At the ωB97M-V//r2SCAN+rVV10 level, the reaction Zr* + 4 F* + PEt3(g) → Zr vacancy + ZrF4(PEt3)(g) at a top Zr atom (originally bonded to 6 F; already out on the surface, 6.4 Å from its lattice site) on F-terminated m-ZrO2(-111) (18.0 F nm⁻²) (in a rebuilt form of the surface, 1.33 nm² cell) (remark: not checked against measurements; the surface has many rebuilt forms, and lower ones may exist; the surface is metastable, as it has a lower form) shows an overall ΔE per removed atom of 1.60 eV.